Compound, Space group, Method, Remark, Result
Ag6 Ga4 Sr1, "P-6m2, No. 187", r²SCAN, -, imaginary dielectric function ε_2 (interband only) at 0.5 eV 103; imaginary dielectric function ε_2 (interband only) at 0.75 eV 68; imaginary dielectric function ε_2 (interband only) at 1 eV 46; imaginary dielectric function ε_2 (interband only) at 1.25 eV 32; imaginary dielectric function ε_2 (interband only) at 1.5 eV 19; imaginary dielectric function ε_2 (interband only) at 2 eV 13
Ta2RuPtSn2, I-42d, r²SCAN, -, mean atomic volume 20 Å^3/atom
Ag1 Ge3 La2 Pd4, "P-4m2, No. 115", r²SCAN, -, C11 156 GPa; C12 71.9 GPa; C13 109 GPa; C33 141 GPa; C44 33.6 GPa; C66 12.0 GPa
Co6 F11 O1, "Cm, No. 8", r²SCAN+U, -, dE_g/dP -26.2 meV/GPa; calculated bandgap volume deformation potential α_V 3.10 eV; d ln M/d ln V 0.12; B 118 GPa
Br8 Pb2 Rb1 U1, "P2/m, No. 10", HSE, -, calculated minimum vertical gap between the valence and conduction bands 2.12 eV
RhCu11, C2/m, r²SCAN, "metallic, and in good metals electrons carry most of the heat", Pugh's ductility index (B/G) 3.12; longitudinal sound velocity v_L 5.07 km s⁻¹; shear sound velocity 2.40 km s⁻¹; average acoustic velocity 2.70 km s⁻¹; θ_Debye 355 K; theoretical minimum κ_L 1.1 W m⁻¹ K⁻¹
Mn1 Na3 O6 Y2, "C2/m, No. 12", HSE, -, calculated minimum vertical gap between the valence and conduction bands 2.55 eV
Y3Mg3Pt2Au, P-62m, r²SCAN, -, average Bader charge of Y 1.66 e; average Bader charge of Mg 1.42 e; average Bader charge of Pt -2.97 e; average Bader charge of Au -3.31 e
Zr5Si, Cmmm, r²SCAN, -, optical absorption per unit volume of a small spherical particle in water between 400 and 700 nm 14 μm²/μm³; optical absorption per unit volume of a small spherical particle in water between 700 and 1350 nm 4.5 μm²/μm³
Br8 Hg2 Tc1, "C2/m, No. 12", r²SCAN+rVV10 shifted to the HSE06 gap, -, "n (λ = 589 nm, E at 12° to a) 2.59; 589 nm refractive index along an indicatrix axis inclined at 12° to b 2.63; n (λ = 589 nm, E at 6° to c) 2.73"
Al1 Fe6 Ti1, "P4/mmm, No. 123", r²SCAN, elastically unstable, mass per unit volume 6.88 g/cm³
As3 Ca1 Rh6 Sb1, "P-6m2, No. 187", r²SCAN, -, optical absorption per unit volume of a small spherical particle in water between 400 and 700 nm 14 μm²/μm³; optical absorption per unit volume of a small spherical particle in water between 700 and 1350 nm 5.1 μm²/μm³